DFT results

[HISS] H-decorated O vacancy near the interface of amorphous HfO2 on amorphous In3GaZn2O8, 6.4 angstroms inside the In3GaZn2O8 (amorphous) from interface 1 (remark: one site in one model; the glass itself may hold the carrier; the passivant doesn't stay bonded at the defect; a nearby site is lower; a lower state of another sort isn't counted; the same calculation in HSE06 missed its lab check): ε(+3/+1) − E_VBM, a-In3GaZn2O8 = 3.16 eV